compound  space group  theory  remark  enthalpy of mixing ΔH_mix from the Pmm2 end members Pb₂HfSnO₆ and Pb₂ZrSnO₆ [meV per atom]
Pb4HfZrSn2O12  Amm2  GGA-PBE  doubtful: the cell and its end members may not have kept one structure  0.034